* (001)-oriented o-HfO2 (Pca2_1) between two shorted LaNiO3(001) electrodes terminated by NiO2 planes, 8 cation planes, electrodes of cubic perovskite LaNiO3 strained to the film lattice, abrupt interfaces and one polar domain, P referenced to centrosymmetric cubic fluorite: spin-polarized r2SCAN+rVV10 on geometries relaxed without spin (remark: the same calculation in HSE06 missed its lab check; the electrode is strained by up to 6.6%; an electrode reconstructed; sensitive to spin; a band edge is near the Fermi level in r2SCAN+rVV10, so carriers may spill into the film) p-type Schottky barrier with polarisation pointing away from the interface 0.10 eV, EF − EV at the interface that the polarisation points towards 0.21 eV